DFT results

Formula  System  Functional  Bader effective charge of hafnium in the ground state [e]  max–min spread in initial-state Hf 4f7/2 chemical shifts among like atoms [eV]
monoclinic HfO2(-111) hydroxylated to 2.3 bridged and 2.3 terminal OH groups/nm²  surface Hf atom (bonded to 6 O, and to O of the adsorbate; 1.7 Å below the adsorbate-free surface's top heavy atom; one of 3 alike) beside intact adsorbed dicobalt hexacarbonyl tert-butylacetylene, at a coverage of 0.76/nm²  r²SCAN on r²SCAN+rVV10 geometries  2.66  0.13